DFT results

r²SCAN+rVV10 gives the reaction Ge-S + H2 → Ge-H + H-S of one molecule with one Ge-S bond in amorphous-phase GeS₂ (at one 2.14 Å Ge–S bond picked for a low product, with the attacked Ge bonded to 3 S, and the leaving S to 2 Ge at 104° to the bond, before the molecule arrives) (remark: a learned potential made the glass) an attacked-Ge Bader charge of 1.31 e and an AIM charge on the departing sulfur atom of -0.64 e.